| Formula | Symmetry | System | Theory | Remark | Result | experiment |
|---|---|---|---|---|---|---|
| hexagonal Al3 C5 Hf3 | P6₃/mmc | +1% biaxial strain parallel to (101̄0) | r2SCAN | - | electronic density of states near the Fermi level (within about 0.4 eV) 0.076 states/eV per atom; strain-induced change in total energy 3.374 meV per atom; avg. in-plane stress (+ = tension) 4.580 GPa | - |
| monoclinic ordered SnS₁.₇₅Se₀.₂₅ | Cm | ε_[001] = +2%, uniaxial | LDA | - | volume per atom 22 Å³/atom | - |
| InAl2GaO6 | R3 | +3% biaxial strain in the (0001) plane | r2SCAN | - | volume per atom 10 Å³/atom | - |
| monoclinic lithium hafnate | C2/c | - | PET-MAD-S 1.6 (machine-learned potential) | - | volume per atom 10 Å³/atom | - |
| Sn2GeSi | Pmm2 | - | PBE | without LO-TO splitting | highest Γ-point phonon frequency 330 cm-1 | - |
| D023 hafnium trialuminide | I4/mmm | +1% biaxial strain parallel to (110) | LDA (VWN) | - | electronic density of states near the Fermi level (within about 0.2 eV) 0.283 states/eV per atom | - |
| Ti₃C₂Ge MAX phase | - | -1.6% biaxial strain parallel to (0001) | PBEsol | doubtful: the average over energy may be far from the value at the Fermi level itself, and can even change the other way | electronic density of states near the Fermi level (within about 0.4 eV) 0.312 states/eV per atom | - |
| orthorhombic O5 Sn1 W1 | Pmn2₁ | - | PBE | - | E_form -1.7 eV/atom | - |
| rutile hafnium oxide | P4₂/mnm | -1.5% biaxial strain parallel to (001) | HSE06@PBE | - | calculated minimum direct band gap 5.808 eV | unstrained HfO2 (phase not stated): smallest direct gap 5.9 eV |
| rhombohedral Bi1 La1 O6 V2 | R32 | - | HSE06 | - | maximum local spin moment 1.821 μB | - |
| O3 Sn2 Zn1 | - | nanosheet, biaxial strain ε∥ = +4% | vdW-DF-C09 | doubtful: it relaxed to a cell whose proportions differ from the given one's by over 8% | strain-induced change in total energy 22.28 meV per atom; mean normal membrane stress (tension positive) 2.280 N/m | - |
| hexagonal ordered Pd₂Ge₀.₇₅Si₀.₂₅ | P6̄m2 | - | LAK | doubtful: it includes the strain energy of another functional's geometry | E_form -0.3 eV/atom | - |
| Cd3SiGe2N6 | C2/m | - | LDA | - | calculated minimum direct band gap 1.327 eV | - |
| orthorhombic Ge1 Ru2 Si1 Y2 | Pmn2₁ | - | PET-OMAD-S (machine-learned potential) | - | volume per atom 18 Å³/atom | - |
| WMoSe2Te2 | P-6m2 | +1.5% biaxial strain in the (0001) plane | revPBE | doubtful: the gap is so narrow that the bands may be inverted | hole effective mass (harmonic mean over directions) 0.586 m0 | - |
| NdCr2SiC | Cmcm | - | PBE | - | volume per atom 15 Å³/atom | - |